Calculated properties

crystal & symmetry & functional & remark & bulk-to-shear modulus ratio & longitudinal wave velocity [km s⁻¹] & shear-wave speed cs [km s⁻¹] & mean acoustic wave velocity [km s⁻¹] & characteristic Debye temperature Θ [K] & minimum lattice contribution to the thermal conductivity [W m⁻¹ K⁻¹] \\
\hline
Al3Ni7La2 & P2/m, no. 10 & DFT (r2SCAN) & metallic, and in good metals electrons carry most of the heat & 2.43 & 5.29 & 2.73 & 3.05 & 367 & 0.97 \\
RhFeYGe2 & I-4m2, no. 119 & DFT (r2SCAN) & metallic, and in good metals electrons carry most of the heat & 2.62 & 5.03 & 2.53 & 2.84 & 327 & 0.84 \\